With diffusion Monte Carlo on cohesion (with LDA's fixed nodes, against r2SCAN+rVV10), we obtain for Na1 Rb1 S1 in P4/nmm a correction by diffusion Monte Carlo to the cohesive energy of -0.06 eV per atom.
Calculations on O6 Si2 Zr1 in C2/c with diffusion Monte Carlo on cohesion (with LDA's fixed nodes, against r2SCAN) yield a correction by diffusion Monte Carlo to the cohesive energy of 0.07 eV per atom.